DFT results

According to WC, triclinic Al<sub>2</sub>Au<sub>2</sub>SSe<sub>3</sub> (P1) (remark: doubtful: it includes the strain energy of another functional's geometry) has an enthalpy of mixing ΔH<sub>mix</sub> from the C2/c end members AuAlS<sub>2</sub> and AuAlSe<sub>2</sub> of 7.172 meV per atom.